Crystal & Symmetry & Case & Functional & Result & experiment \\
\hline
ordered Mo0.5W0.5V4 & P4/n & m/n superlattice, m = 2, n = 2 & r2SCAN meta-GGA & density 8.272 g/cm³; mean distance to the nearest neighbour 2.593 Å; lattice constant a 6.749 Å; lattice constant c 6.058 Å; mean distance from W to its 8 nearest neighbours 2.617 Å; mean distance from Mo to its 8 nearest neighbours 2.610 Å & - \\
AuCoCaSi2 & I-4m2 & - & DFT-LDA & density of states within about 0.4 eV of the Fermi level 0.668 states/eV per atom; spin polarisation near the Fermi level -10.61 %; largest spin moment on one atom 0.581 μB & - \\
PbFeNbLi & F-43m & - & SevenNet-0+D3(BJ) (machine-learned potential) & Poisson's ratio (Hill average) 0.376; longitudinal speed of sound in a polycrystal 4.604 km/s; transverse speed of sound in a polycrystal 2.053 km/s; elastic Debye temperature 282.3 K & - \\
A15 niobium-germanium & - & - & MS-B86bl & density of states within about 0.4 eV of the Fermi level 1.081 states/eV per atom & - \\
magnesium zirconate & R3c & - & HSE06 hybrid DFT & formation energy -3.29 eV/atom & - \\
cubic barium tin oxide & Pm-3m & - & HSE06 hybrid DFT & theoretical band gap 2.52 eV & band gap = 3.1 eV (perovskite) \\
AmOCl & P4/nmm & - & TM & largest spin moment on one atom 5.983 μB & - \\
AgTi4 & I4/mmm & - & MACE-MPA-0 (machine-learned potential) & bulk modulus 122 GPa & - \\